Cu (copper) (Fm$\bar{3}$m, cubic), I adatom on the (100) surface, I adsorbed in the middle of the terrace on unreconstructed vicinal (9 $\bar{1}$ 1), binding to 2 terrace Cu, 11.4 Å wide terraces, one I every 7.6 Å along the [011] step direction / DFT-PBEsol (remark: not checked against measurements; on a coarse k-mesh; may be a saddle) / E − E(most stable mid-terrace site): 0.31 eV